Calculated properties

aqueous [ZnCl3(H2O)]⁻, tetrahedral, singlet | B3LYP-D4/C-PCM with no outer waters | bond length from Zn to Cl: 2.280 Å | bond length from Zn to water: 2.131 Å